Relaxed structures from a DFT study of these cases:
- bis(ethylbenzene)molybdenum adsorbed on wurtzite CoO(0001) with 5.7 bridging OH per nm² (a model of cobalt's native oxide)
- the reaction Mo(PhEt)2 → Mo(PhEt)* + PhEt (Mo(PhEt)2 = bis(ethylbenzene)molybdenum) on wurtzite CoO(0001) with 5.7 bridging OH per nm² (a model of cobalt's native oxide)
- the reaction O-H* + Mo(PhEt)2 → O-Mo(PhEt)(PhEt·H)* (Mo(PhEt)2 = bis(ethylbenzene)molybdenum) on wurtzite CoO(0001) with 5.7 bridging OH per nm² (a model of cobalt's native oxide)
- the reaction Mo(PhEt)2 → C16H19Mo* + H* (by C-H scission; Mo(PhEt)2 = bis(ethylbenzene)molybdenum) on wurtzite CoO(0001) with 5.7 bridging OH per nm² (a model of cobalt's native oxide)

They can include metastable forms and reference structures, such as a clean host or a free molecule. Learned potentials proposed many of the starting structures, and made any amorphous part.

A slab (C16Co48H36MoO56), relaxed in r2SCAN+rVV10 with the first 40 atoms held:
157
Lattice="12.7368 0 0 -6.3684 11.0304 0 0 0 32.5" pbc="T T F"
H 1.754 0.906 6.001
H 8.122 0.905 6.001
H 0.161 3.662 6
H 6.529 3.664 6.001
H -1.429 6.42 6.001
H 4.937 6.42 6.001
H -3.023 9.176 6.001
H 3.343 9.178 6.001
O 1.616 0.842 6.953
O 7.983 0.842 6.953
O 4.662 0.851 7.036
O 11.029 0.853 7.035
O 0.023 3.598 6.952
O 3.07 3.609 7.035
O 6.391 3.6 6.953
O 9.437 3.61 7.036
O -1.568 6.356 6.953
O 1.477 6.366 7.036
O 4.799 6.357 6.953
O 7.845 6.368 7.035
O -3.161 9.113 6.953
O -0.115 9.124 7.035
O 3.206 9.114 6.953
O 6.253 9.126 7.036
Co -0.131 1.685 7.573
Co 6.238 1.686 7.574
Co -1.722 4.443 7.574
Co 4.645 4.444 7.574
Co -3.314 7.199 7.574
Co 3.053 7.201 7.574
Co -4.906 9.958 7.574
Co 1.46 9.959 7.574
Co 3.228 1.888 7.74
Co 9.595 1.89 7.74
Co 1.635 4.645 7.739
Co 8.002 4.647 7.74
Co 0.044 7.403 7.741
Co 6.411 7.405 7.74
Co -1.55 10.16 7.74
Co 4.818 10.162 7.739
O 6.373 1.787 9.506
O -0.076 1.891 9.516
O 4.766 4.541 9.511
O -1.663 4.649 9.51
O 3.166 7.304 9.513
O -3.271 7.401 9.509
O 1.553 10.049 9.521
O -4.857 10.159 9.519
O 3.247 1.793 9.704
O 9.556 1.918 9.705
O 1.653 4.558 9.702
O 7.961 4.678 9.701
O 0.061 7.335 9.705
O 6.354 7.438 9.703
O -1.534 10.063 9.695
O 4.762 10.193 9.706
Co 7.966 0.864 10.137
Co 1.523 0.978 10.13
Co 6.371 3.63 10.128
Co -0.066 3.739 10.139
Co 4.765 6.388 10.132
Co -1.657 6.502 10.116
Co -3.245 9.246 10.135
Co 3.163 9.151 10.138
Co 4.853 0.868 10.37
Co 11.134 1.007 10.407
Co 3.245 3.638 10.375
Co 9.546 3.767 10.392
Co 1.641 6.403 10.381
Co 7.938 6.523 10.391
Co 0.035 9.165 10.443
Co 6.343 9.281 10.4
O 8.086 0.675 12.042
O 6.463 3.44 12.03
O 4.834 6.178 12.034
O -1.741 6.576 12.025
O 3.235 8.952 12.043
O -3.328 9.305 12.041
O 1.45 1.059 12.063
O -0.146 3.826 12.056
O 4.963 0.797 12.34
O 11.116 1.074 12.413
O 3.313 3.557 12.377
O 9.507 3.838 12.389
O 1.688 6.316 12.376
O 7.873 6.584 12.387
O 0.054 9.105 12.441
O 6.283 9.336 12.41
Co 3.221 1.649 12.759
Co 6.604 1.689 12.831
Co 4.988 4.438 12.849
Co -1.612 4.823 12.846
Co 3.357 7.196 12.838
Co -3.223 7.539 12.828
Co -4.805 10.289 12.776
Co 9.401 1.924 12.875
Co 0.002 2.064 12.869
Co 1.59 4.422 12.856
Co 7.787 4.673 12.869
Co -0.038 7.197 12.873
Co 6.155 7.411 12.882
Co 1.754 9.954 12.864
Co 4.57 10.187 12.88
Co -1.703 9.98 13.096
O 2.959 0.076 14.012
O 7.963 2.039 14.247
O 0.987 3.143 14.234
O -0.634 5.866 14.243
O 6.359 4.736 14.264
O 4.711 7.47 14.26
O -2.202 8.42 14.261
O 3.153 10.245 14.271
H 7.802 2.811 14.803
H -0.027 5.368 14.802
H -1.612 7.839 14.758
H 4.569 8.227 14.84
H 1.542 2.775 14.938
H 6.211 5.484 14.855
H 3.029 10.992 14.867
H 2.865 0.294 14.954
H 4.536 1.679 15.081
H 0.729 0.24 15.349
H 6.788 8.879 15.281
H 3.494 3.871 15.644
H 7.701 7.434 15.715
H -1.422 10.372 15.842
H 7.185 0.506 15.861
H -3.609 9.405 15.933
C 4.372 1.944 16.124
C 7.277 8.361 16.112
H -0.166 2.367 16.261
H 0.951 9.842 16.35
C 0.853 0.46 16.408
C 3.776 3.187 16.441
C 0.538 10.814 16.631
C -4.359 9.234 16.71
H 6.507 8.105 16.843
C -0.982 10.736 16.777
C 0.327 1.669 16.926
C 4.765 1.027 17.13
C -4.876 10.54 17.253
Mo 2.56 1.543 17.516
H -3.85 8.697 17.514
H -1.25 10.003 17.545
H 7.375 0.094 17.569
C 3.601 3.555 17.797
H 3.148 4.505 18.053
C 0.456 1.964 18.301
C 4.596 1.416 18.487
C -4.774 10.846 18.634
H 0.075 2.897 18.696
C 4.035 2.675 18.817
C 1.093 1.033 19.158
H 4.885 0.731 19.277
H -4.282 10.141 19.295
H 3.891 2.942 19.857
H 1.202 1.252 20.213

A slab (C16Co48H36MoO56), relaxed in r2SCAN+rVV10 with the first 40 atoms held:
157
Lattice="12.7368 0 0 -6.3684 11.0304 0 0 0 32.5" pbc="T T F"
H 1.754 0.906 6.001
H 8.122 0.905 6.001
H 0.161 3.662 6
H 6.529 3.664 6.001
H -1.429 6.42 6.001
H 4.937 6.42 6.001
H -3.023 9.176 6.001
H 3.343 9.178 6.001
O 1.616 0.842 6.953
O 7.983 0.842 6.953
O 4.662 0.851 7.036
O 11.029 0.853 7.035
O 0.023 3.598 6.952
O 3.07 3.609 7.035
O 6.391 3.6 6.953
O 9.437 3.61 7.036
O -1.568 6.356 6.953
O 1.477 6.366 7.036
O 4.799 6.357 6.953
O 7.845 6.368 7.035
O -3.161 9.113 6.953
O -0.115 9.124 7.035
O 3.206 9.114 6.953
O 6.253 9.126 7.036
Co -0.131 1.685 7.573
Co 6.238 1.686 7.574
Co -1.722 4.443 7.574
Co 4.645 4.444 7.574
Co -3.314 7.199 7.574
Co 3.053 7.201 7.574
Co -4.906 9.958 7.574
Co 1.46 9.959 7.574
Co 3.228 1.888 7.74
Co 9.595 1.89 7.74
Co 1.635 4.645 7.739
Co 8.002 4.647 7.74
Co 0.044 7.403 7.741
Co 6.411 7.405 7.74
Co -1.55 10.16 7.74
Co 4.818 10.162 7.739
O 6.372 1.791 9.504
O -0.08 1.894 9.516
O 4.768 4.546 9.513
O -1.671 4.65 9.512
O 3.166 7.3 9.515
O -3.265 7.4 9.509
O 1.55 10.044 9.521
O -4.854 10.162 9.515
O 3.249 1.8 9.701
O 9.551 1.92 9.703
O 1.653 4.562 9.703
O 7.961 4.675 9.702
O 0.063 7.33 9.709
O 6.357 7.439 9.703
O -1.534 10.061 9.694
O 4.757 10.192 9.704
Co 7.963 0.862 10.13
Co 1.526 0.982 10.12
Co 6.369 3.631 10.135
Co -0.07 3.744 10.131
Co 4.767 6.392 10.139
Co -1.656 6.501 10.126
Co 3.16 9.147 10.139
Co -3.244 9.246 10.134
Co 4.851 0.868 10.362
Co 11.128 1.006 10.4
Co 3.246 3.644 10.375
Co 9.542 3.765 10.402
Co 1.643 6.403 10.396
Co 7.943 6.522 10.388
Co 0.032 9.16 10.446
Co 6.345 9.286 10.391
O 8.07 0.667 12.031
O 1.461 1.068 12.049
O 6.462 3.436 12.038
O -0.146 3.841 12.049
O 4.85 6.194 12.045
O -1.74 6.576 12.038
O 3.231 8.949 12.044
O -3.337 9.301 12.038
O 4.956 0.795 12.327
O 11.098 1.072 12.405
O 3.321 3.572 12.378
O 9.505 3.825 12.404
O 1.703 6.318 12.397
O 7.886 6.579 12.382
O 0.04 9.099 12.445
O 6.287 9.36 12.397
Co 3.229 1.662 12.759
Co 6.591 1.68 12.836
Co -0.012 2.059 12.821
Co -3.22 7.545 12.842
Co -4.799 10.304 12.776
Co 9.375 1.908 12.881
Co 1.591 4.419 12.859
Co 4.997 4.451 12.853
Co 7.79 4.669 12.873
Co -1.614 4.819 12.856
Co -0.034 7.192 12.879
Co 3.376 7.206 12.857
Co 6.186 7.439 12.862
Co 1.742 9.948 12.855
Co 4.562 10.186 12.882
Co -1.722 9.987 13.103
O 2.966 0.105 14.003
O 0.983 3.095 14.2
O 4.768 7.533 14.249
O 7.937 1.972 14.266
O 6.369 4.74 14.272
O -0.641 5.87 14.253
O -2.241 8.454 14.287
O 3.134 10.251 14.267
H 7.783 2.732 14.839
H -0.04 5.395 14.836
H 6.248 5.504 14.847
H -1.645 7.885 14.789
H 4.631 8.29 14.832
H 2.992 11.01 14.845
H 1.526 2.655 14.872
H 2.913 0.22 14.967
H 0.318 0.764 15.218
H 3.62 3.01 15.164
H 10.86 1.749 15.279
H 4.905 0.945 15.697
H -4.71 9.787 15.845
H 10.09 3.189 15.943
H 1.89 4.632 15.934
H 4.092 5.81 16.091
C 10.664 2.297 16.207
C 3.712 2.687 16.2
H -0.201 3.324 16.199
C 0.56 0.588 16.264
C 4.453 1.519 16.501
H 2.785 6.859 16.623
C -5.048 10.475 16.614
H 10.042 1.664 16.845
C -0.759 2.683 16.884
C 2.386 4.74 16.904
C 3.33 5.942 16.861
C 3.114 3.466 17.224
C 0.086 1.492 17.254
Mo 2.377 1.301 17.483
H 1.599 4.901 17.648
C 4.62 1.115 17.847
H -0.959 3.266 17.787
H 3.833 6.08 17.82
C -4.73 10.227 17.969
H 5.176 0.216 18.081
H -4.13 9.366 18.237
C 0.404 1.217 18.61
C 3.307 3.058 18.572
C 4.058 1.899 18.884
C 1.175 0.084 18.97
H 0.064 1.9 19.38
H 2.85 3.635 19.37
H 4.175 1.596 19.917
H -4.949 10.937 20.01

A slab (C16Co48H36MoO56), relaxed in r2SCAN+rVV10 with the first 40 atoms held:
157
Lattice="12.7368 0 0 -6.3684 11.0304 0 0 0 32.5" pbc="T T F"
H 1.754 0.906 6.001
H 8.122 0.905 6.001
H 0.161 3.662 6
H 6.529 3.664 6.001
H -1.429 6.42 6.001
H 4.937 6.42 6.001
H -3.023 9.176 6.001
H 3.343 9.178 6.001
O 1.616 0.842 6.953
O 7.983 0.842 6.953
O 4.662 0.851 7.036
O 11.029 0.853 7.035
O 0.023 3.598 6.952
O 3.07 3.609 7.035
O 6.391 3.6 6.953
O 9.437 3.61 7.036
O -1.568 6.356 6.953
O 1.477 6.366 7.036
O 4.799 6.357 6.953
O 7.845 6.368 7.035
O -3.161 9.113 6.953
O -0.115 9.124 7.035
O 3.206 9.114 6.953
O 6.253 9.126 7.036
Co -0.131 1.685 7.573
Co 6.238 1.686 7.574
Co -1.722 4.443 7.574
Co 4.645 4.444 7.574
Co -3.314 7.199 7.574
Co 3.053 7.201 7.574
Co -4.906 9.958 7.574
Co 1.46 9.959 7.574
Co 3.228 1.888 7.74
Co 9.595 1.89 7.74
Co 1.635 4.645 7.739
Co 8.002 4.647 7.74
Co 0.044 7.403 7.741
Co 6.411 7.405 7.74
Co -1.55 10.16 7.74
Co 4.818 10.162 7.739
O 6.351 1.777 9.515
O -0.08 1.903 9.511
O 4.756 4.534 9.514
O -1.67 4.662 9.514
O 3.166 7.286 9.513
O -3.263 7.414 9.514
O 1.573 10.049 9.515
O -4.855 10.174 9.512
O 3.248 1.793 9.704
O 9.543 1.921 9.702
O 1.659 4.55 9.704
O 7.953 4.682 9.701
O 0.062 7.306 9.706
O 6.357 7.432 9.702
O -1.526 10.067 9.702
O 4.77 10.197 9.7
Co 7.955 0.867 10.13
Co 1.52 0.991 10.136
Co 6.363 3.627 10.123
Co -0.069 3.749 10.136
Co 4.77 6.379 10.137
Co 3.182 9.137 10.116
Co -3.252 9.262 10.137
Co -1.664 6.507 10.15
Co 4.832 0.87 10.396
Co 11.131 1.014 10.39
Co 3.242 3.628 10.4
Co 9.54 3.771 10.387
Co 1.648 6.386 10.398
Co 7.947 6.529 10.393
Co 0.054 9.142 10.397
Co 6.355 9.281 10.385
O 8.054 0.669 12.037
O 6.458 3.434 12.026
O 4.863 6.171 12.04
O 3.29 8.928 12.016
O -3.334 9.366 12.049
O 1.43 1.092 12.051
O -0.149 3.849 12.052
O -1.754 6.607 12.068
O 4.905 0.78 12.395
O 11.094 1.079 12.39
O 3.319 3.531 12.4
O 9.5 3.835 12.383
O 1.719 6.297 12.397
O 7.906 6.596 12.393
O 0.126 9.048 12.393
O 6.318 9.335 12.382
Co 6.574 1.682 12.824
Co -1.625 4.825 12.849
Co 3.391 7.188 12.849
Co 1.808 9.936 12.81
Co 4.613 10.188 12.84
Co -4.813 10.34 12.84
Co 3.169 1.631 12.883
Co 9.38 1.918 12.864
Co -0.033 2.077 12.855
Co 1.593 4.397 12.874
Co 4.988 4.427 12.858
Co 7.785 4.679 12.851
Co -0.015 7.152 12.9
Co 6.185 7.423 12.867
Co -3.22 7.596 12.865
Co -1.597 9.915 12.898
O 2.514 0.337 14.24
O 7.942 2.05 14.237
O -0.628 5.828 14.246
O 3.196 10.229 14.218
O 0.952 3.113 14.251
O 6.376 4.732 14.266
O 4.764 7.483 14.266
O -2.274 8.652 14.252
H 7.783 2.857 14.744
H 1.535 2.616 14.837
H -0.035 5.311 14.805
H 6.241 5.5 14.834
H 4.619 8.262 14.815
H -3.272 10.874 14.829
H -1.711 8.258 14.928
H 3.066 10.936 14.859
H 4.906 1.657 15.078
H 1.043 8.518 15.138
H 0.772 11.017 15.15
C 0.487 9.001 15.94
C 0.337 10.414 15.944
H 11.677 0.552 15.983
C 4.747 2.01 16.104
H -1.133 2.307 16.088
H 4.694 3.101 16.071
H 9.301 1.358 16.202
H 3.785 1.618 16.442
H 4.071 9.692 16.482
C 11.412 1.384 16.641
H 6.827 1.979 16.651
C 6.035 0.04 17.01
C 5.891 1.538 17.002
H 0.069 7.149 16.996
C -0.056 8.226 16.995
C 9.95 1.308 17.083
C 3.592 9.81 17.447
H -0.649 1.353 17.499
H 9.699 2.193 17.675
C 9.619 0.081 17.903
H 3.573 7.679 17.854
Mo 1.36 9.789 17.862
H 5.733 1.888 18.026
C -0.717 8.871 18.068
C -0.855 10.284 18.072
C 3.3 8.66 18.224
H -1.109 8.288 18.893
H -1.346 10.775 18.905
C 8.952 0.2 19.149
H 8.668 1.184 19.507
C 2.648 8.798 19.472
C 2.276 10.085 19.929
H 2.408 7.921 20.06
H 1.762 10.198 20.876

A slab (C16Co48H36MoO56), relaxed in r2SCAN+rVV10 with the first 40 atoms held:
157
Lattice="12.7368 0 0 -6.3684 11.0304 0 0 0 32.5" pbc="T T F"
H 1.754 0.906 6.001
H 8.122 0.905 6.001
H 0.161 3.662 6
H 6.529 3.664 6.001
H -1.429 6.42 6.001
H 4.937 6.42 6.001
H -3.023 9.176 6.001
H 3.343 9.178 6.001
O 1.616 0.842 6.953
O 7.983 0.842 6.953
O 4.662 0.851 7.036
O 11.029 0.853 7.035
O 0.023 3.598 6.952
O 3.07 3.609 7.035
O 6.391 3.6 6.953
O 9.437 3.61 7.036
O -1.568 6.356 6.953
O 1.477 6.366 7.036
O 4.799 6.357 6.953
O 7.845 6.368 7.035
O -3.161 9.113 6.953
O -0.115 9.124 7.035
O 3.206 9.114 6.953
O 6.253 9.126 7.036
Co -0.131 1.685 7.573
Co 6.238 1.686 7.574
Co -1.722 4.443 7.574
Co 4.645 4.444 7.574
Co -3.314 7.199 7.574
Co 3.053 7.201 7.574
Co -4.906 9.958 7.574
Co 1.46 9.959 7.574
Co 3.228 1.888 7.74
Co 9.595 1.89 7.74
Co 1.635 4.645 7.739
Co 8.002 4.647 7.74
Co 0.044 7.403 7.741
Co 6.411 7.405 7.74
Co -1.55 10.16 7.74
Co 4.818 10.162 7.739
O 6.326 1.772 9.521
O -0.078 1.889 9.515
O 4.779 4.549 9.504
O -1.673 4.651 9.517
O 3.175 7.304 9.513
O -3.263 7.408 9.512
O 1.573 10.058 9.515
O -4.857 10.157 9.508
O 3.243 1.789 9.694
O 9.533 1.919 9.705
O 1.656 4.557 9.701
O 7.959 4.678 9.703
O 0.06 7.32 9.705
O 6.369 7.433 9.702
O -1.53 10.088 9.709
O 4.764 10.196 9.703
Co 7.936 0.874 10.139
Co 1.532 0.973 10.132
Co 6.37 3.62 10.13
Co -0.067 3.739 10.119
Co 4.777 6.389 10.135
Co -1.662 6.502 10.133
Co 3.175 9.149 10.139
Co -3.248 9.259 10.127
Co 4.808 0.888 10.447
Co 11.12 1.012 10.391
Co 3.259 3.626 10.364
Co 9.535 3.764 10.401
Co 1.653 6.401 10.375
Co 7.95 6.523 10.401
Co 0.051 9.161 10.396
Co 6.351 9.28 10.388
O 8.007 0.676 12.045
O 1.439 1.026 12.036
O 6.478 3.425 12.031
O -0.134 3.826 12.048
O 4.87 6.195 12.038
O 3.257 8.951 12.044
O -3.332 9.334 12.04
O -1.739 6.598 12.05
O 3.366 3.553 12.328
O 4.815 0.825 12.445
O 11.06 1.086 12.396
O 9.506 3.829 12.406
O 1.728 6.329 12.378
O 7.913 6.584 12.402
O 0.111 9.075 12.397
O 6.293 9.338 12.383
Co -0.024 2.028 12.769
Co 1.635 4.418 12.754
Co 5 4.439 12.837
Co -1.605 4.817 12.824
Co -4.811 10.303 12.844
Co 6.518 1.675 12.856
Co 9.337 1.913 12.883
Co 7.783 4.667 12.881
Co -0.002 7.177 12.86
Co 3.404 7.208 12.852
Co 6.198 7.428 12.872
Co -3.207 7.577 12.856
Co -1.625 9.949 12.88
Co 1.783 9.963 12.857
Co 4.592 10.195 12.863
Co 3.054 1.714 13.103
O 1.373 2.856 13.995
O -0.609 5.855 14.204
O 2.534 0.182 14.291
O 7.909 1.979 14.267
O 6.348 4.733 14.266
O 4.777 7.499 14.271
O -2.232 8.627 14.254
O 3.174 10.286 14.252
H 9.406 0.012 14.835
H 7.767 2.737 14.845
H 6.194 5.495 14.836
H -1.631 8.151 14.837
H 4.655 8.264 14.845
H -3.236 10.641 14.787
H -0.062 5.414 14.871
H 1.32 2.971 14.959
H -1.254 3.496 15.219
H 2.021 5.769 15.159
H 9.281 4.481 15.294
H 3.312 3.693 15.633
H 0.085 1.485 15.837
H 8.501 5.902 15.987
H 0.311 7.373 15.983
H 2.515 8.552 16.119
C 9.089 5.015 16.231
C 2.133 5.428 16.188
H -1.782 6.055 16.211
C -1.008 3.318 16.264
C 2.877 4.254 16.454
C -0.248 2.171 16.61
H 1.214 9.592 16.687
H 8.483 4.366 16.868
C -2.331 5.407 16.898
C 0.823 7.469 16.947
C 1.765 8.673 16.903
C 1.557 6.191 17.236
C -1.476 4.22 17.258
Mo 0.818 4.025 17.471
H 0.049 7.619 17.705
C 3.065 3.823 17.789
H -2.526 5.986 17.805
H 2.284 8.799 17.855
C 0.077 1.922 17.962
H 3.621 2.917 17.994
H 0.673 1.057 18.227
C -1.149 3.945 18.611
C 1.776 5.76 18.573
C 2.527 4.592 18.85
C -0.376 2.812 18.966
H -1.484 4.628 19.384
H 1.339 6.325 19.389
H 2.658 4.268 19.875
H -0.122 2.636 20.004

A slab (C16Co48H36MoO56), relaxed in r2SCAN+rVV10 with the first 40 atoms held:
157
Lattice="12.7368 0 0 -6.3684 11.0304 0 0 0 32.5" pbc="T T F"
H 1.754 0.906 6.001
H 8.122 0.905 6.001
H 0.161 3.662 6
H 6.529 3.664 6.001
H -1.429 6.42 6.001
H 4.937 6.42 6.001
H -3.023 9.176 6.001
H 3.343 9.178 6.001
O 1.616 0.842 6.953
O 7.983 0.842 6.953
O 4.662 0.851 7.036
O 11.029 0.853 7.035
O 0.023 3.598 6.952
O 3.07 3.609 7.035
O 6.391 3.6 6.953
O 9.437 3.61 7.036
O -1.568 6.356 6.953
O 1.477 6.366 7.036
O 4.799 6.357 6.953
O 7.845 6.368 7.035
O -3.161 9.113 6.953
O -0.115 9.124 7.035
O 3.206 9.114 6.953
O 6.253 9.126 7.036
Co -0.131 1.685 7.573
Co 6.238 1.686 7.574
Co -1.722 4.443 7.574
Co 4.645 4.444 7.574
Co -3.314 7.199 7.574
Co 3.053 7.201 7.574
Co -4.906 9.958 7.574
Co 1.46 9.959 7.574
Co 3.228 1.888 7.74
Co 9.595 1.89 7.74
Co 1.635 4.645 7.739
Co 8.002 4.647 7.74
Co 0.044 7.403 7.741
Co 6.411 7.405 7.74
Co -1.55 10.16 7.74
Co 4.818 10.162 7.739
O 6.346 1.783 9.513
O -0.075 1.9 9.513
O 4.755 4.538 9.514
O -1.668 4.66 9.511
O 3.168 7.292 9.514
O -3.272 7.413 9.514
O 1.577 10.046 9.51
O -4.86 10.172 9.516
O 3.247 1.791 9.705
O 9.55 1.922 9.701
O 1.655 4.55 9.703
O 7.945 4.679 9.7
O 0.069 7.309 9.702
O 6.362 7.437 9.705
O -1.532 10.064 9.704
O 4.769 10.188 9.701
Co 7.954 0.868 10.111
Co 1.522 0.987 10.146
Co 6.358 3.629 10.137
Co -0.07 3.746 10.142
Co 4.772 6.385 10.133
Co -1.663 6.509 10.124
Co 3.18 9.138 10.134
Co -3.259 9.26 10.138
Co 4.834 0.87 10.395
Co 11.137 1.005 10.384
Co 3.24 3.628 10.393
Co 9.535 3.776 10.381
Co 1.652 6.386 10.395
Co 7.942 6.522 10.402
Co 0.057 9.147 10.391
Co 6.354 9.282 10.402
O 8.033 0.665 12.01
O 6.438 3.434 12.04
O 4.86 6.19 12.037
O -1.739 6.623 12.037
O 3.268 8.939 12.038
O 1.437 1.089 12.064
O -0.158 3.846 12.058
O -3.347 9.357 12.055
O 4.908 0.77 12.394
O 11.1 1.056 12.383
O 3.309 3.534 12.391
O 9.5 3.854 12.374
O 1.726 6.291 12.394
O 7.898 6.569 12.401
O 0.125 9.057 12.388
O 6.311 9.348 12.404
Co 6.567 1.689 12.837
Co 9.39 1.923 12.788
Co -1.624 4.851 12.833
Co -3.229 7.574 12.838
Co 1.792 9.958 12.838
Co 3.184 1.637 12.88
Co -0.036 2.069 12.859
Co 1.583 4.393 12.881
Co 4.967 4.444 12.854
Co 7.772 4.648 12.911
Co 0.003 7.159 12.866
Co 3.391 7.195 12.856
Co 6.19 7.428 12.871
Co -1.605 9.901 12.881
Co 4.588 10.177 12.883
Co -4.81 10.343 12.859
O 2.571 0.336 14.241
O 7.995 2.017 14.161
O 0.946 3.105 14.244
O -0.658 5.893 14.24
O -2.234 8.585 14.238
O 6.322 4.772 14.271
O 4.768 7.508 14.268
O 3.147 10.23 14.27
H 6.172 5.554 14.816
H -1.641 8.054 14.784
H 4.625 8.275 14.836
H -3.214 10.885 14.838
H 2.976 10.987 14.842
H 1.511 2.626 14.859
H 8.008 2.597 14.936
H -0.107 5.394 14.854
H 9.919 4.055 15.043
H 10.446 1.618 15.087
H 12.55 0.194 15.241
H 7.089 0.463 15.58
C 10.6 2.214 15.983
C 10.311 3.601 15.951
H -1.265 10.075 16.111
H 6.448 2.894 16.206
H 6.571 9.818 16.238
C 6.336 10.885 16.271
H 4.776 0.742 16.495
C 6.874 0.205 16.62
H 0.844 0.384 16.65
H 4.25 10.596 16.716
C -0.982 10.905 16.764
H 1.112 10.358 16.867
C 11.464 0.13 17.121
C 11.12 1.595 17.146
C -2.182 4.398 17.091
H -2.407 5.457 17.07
C 6.933 2.687 17.157
C 7.266 1.352 17.51
Mo 9.166 2.692 17.705
H 6.932 4.774 17.757
H -1.231 10.633 17.792
C 7.189 3.762 18.047
H 5.25 10.808 18.145
C 11.344 2.401 18.291
C -1.675 3.794 18.266
C 7.889 1.119 18.762
H 8.168 0.107 19.035
H -1.012 1.946 19.198
H -1.508 4.392 19.154
C 7.778 3.508 19.308
C 8.138 2.187 19.661
H 7.986 4.327 19.986
H 8.621 1.993 20.612

A slab (C16Co48H36MoO56), relaxed in r2SCAN+rVV10 with the first 40 atoms held:
157
Lattice="12.7368 0 0 -6.3684 11.0304 0 0 0 32.5" pbc="T T F"
H 1.754 0.906 6.001
H 8.122 0.905 6.001
H 0.161 3.662 6
H 6.529 3.664 6.001
H -1.429 6.42 6.001
H 4.937 6.42 6.001
H -3.023 9.176 6.001
H 3.343 9.178 6.001
O 1.616 0.842 6.953
O 7.983 0.842 6.953
O 4.662 0.851 7.036
O 11.029 0.853 7.035
O 0.023 3.598 6.952
O 3.07 3.609 7.035
O 6.391 3.6 6.953
O 9.437 3.61 7.036
O -1.568 6.356 6.953
O 1.477 6.366 7.036
O 4.799 6.357 6.953
O 7.845 6.368 7.035
O -3.161 9.113 6.953
O -0.115 9.124 7.035
O 3.206 9.114 6.953
O 6.253 9.126 7.036
Co -0.131 1.685 7.573
Co 6.238 1.686 7.574
Co -1.722 4.443 7.574
Co 4.645 4.444 7.574
Co -3.314 7.199 7.574
Co 3.053 7.201 7.574
Co -4.906 9.958 7.574
Co 1.46 9.959 7.574
Co 3.228 1.888 7.74
Co 9.595 1.89 7.74
Co 1.635 4.645 7.739
Co 8.002 4.647 7.74
Co 0.044 7.403 7.741
Co 6.411 7.405 7.74
Co -1.55 10.16 7.74
Co 4.818 10.162 7.739
O 6.375 1.789 9.505
O -0.077 1.891 9.516
O 4.768 4.542 9.512
O -1.663 4.647 9.511
O 3.166 7.303 9.514
O -3.269 7.401 9.509
O 1.555 10.048 9.52
O -4.858 10.158 9.519
O 3.246 1.794 9.703
O 9.558 1.919 9.705
O 1.652 4.558 9.702
O 7.963 4.677 9.702
O 0.062 7.333 9.705
O 6.355 7.439 9.703
O -1.535 10.061 9.694
O 4.761 10.192 9.707
Co 7.968 0.864 10.132
Co 1.522 0.978 10.128
Co 6.372 3.63 10.131
Co -0.067 3.738 10.141
Co 4.767 6.39 10.133
Co -1.656 6.5 10.115
Co 3.163 9.149 10.14
Co -3.246 9.246 10.136
Co 4.854 0.868 10.363
Co 11.135 1.006 10.409
Co 3.245 3.64 10.373
Co 9.546 3.766 10.396
Co 1.642 6.401 10.385
Co 7.94 6.524 10.391
Co 0.036 9.163 10.44
Co 6.343 9.281 10.402
O 8.09 0.671 12.035
O 6.468 3.438 12.034
O 4.839 6.182 12.036
O -1.738 6.57 12.025
O 3.237 8.948 12.046
O -3.331 9.304 12.043
O 1.449 1.06 12.06
O -0.145 3.823 12.059
O 4.97 0.797 12.33
O 11.117 1.072 12.415
O 3.314 3.559 12.374
O 9.506 3.831 12.395
O 1.692 6.313 12.38
O 7.877 6.585 12.387
O 0.055 9.1 12.436
O 6.283 9.34 12.412
Co 3.225 1.647 12.741
Co 6.612 1.685 12.83
Co 4.991 4.44 12.846
Co -1.612 4.819 12.849
Co 3.362 7.194 12.845
Co -3.218 7.537 12.827
Co -4.805 10.294 12.781
Co 9.398 1.917 12.878
Co 0.002 2.061 12.872
Co 1.591 4.418 12.86
Co 7.789 4.675 12.87
Co -0.036 7.193 12.873
Co 6.161 7.415 12.883
Co 1.752 9.951 12.858
Co 4.567 10.185 12.884
Co -1.703 9.981 13.088
O 2.965 0.087 14.007
O 0.985 3.139 14.241
O -0.633 5.863 14.245
O 7.966 1.999 14.266
O 6.362 4.735 14.262
O 4.722 7.474 14.265
O -2.193 8.419 14.255
O 3.142 10.256 14.272
H 7.808 2.775 14.819
H -0.026 5.364 14.803
H -1.605 7.84 14.756
H 4.585 8.231 14.847
H 3.01 11.023 14.841
H 2.903 0.323 14.949
H 4.43 2.104 14.869
H 1.554 2.765 14.931
H 6.215 5.478 14.859
H 6.868 9.016 15.254
H -1.197 10.858 15.322
H 0.77 0.313 15.429
H 3.296 4.145 15.731
H 7.719 7.526 15.659
H 6.685 0.502 15.885
C 4.363 2.268 15.944
H -3.496 9.423 15.898
C 7.342 8.466 16.073
C 5.705 0.144 16.229
H -0.056 2.425 16.428
C 3.719 3.428 16.428
C 0.972 0.518 16.478
H -0.032 9.148 16.593
C -4.248 9.275 16.677
C 4.958 1.315 16.811
H 6.568 8.234 16.809
C 0.485 1.72 17.047
C -0.487 9.974 17.144
C -4.696 10.59 17.262
Mo 2.745 1.621 17.472
H -3.762 8.692 17.464
H -1.449 9.635 17.534
C 3.668 3.665 17.823
H 0.167 10.198 17.989
C 4.9 1.57 18.207
H 3.173 4.547 18.212
C 0.713 1.996 18.414
C -4.482 10.883 18.633
C 4.276 2.74 18.706
H 0.363 2.924 18.848
H 5.338 0.867 18.903
C 1.418 1.059 19.209
H -3.942 10.171 19.247
H 4.229 2.905 19.776
H 1.607 1.267 20.255
